First-principles data

crystal; symmetry; system; theory; density of electronic states g(E) within roughly 0.4 eV on either side of the Fermi level [states/eV per atom]
CaLa2Ni4Ga2; C2/m; Cu replacing Ni (4-fold site), 1-in-12 replacement; DFT-HSE06; 0.460
Ti3Sn; Pm-3m; -; DFT-PBEsol; 1.467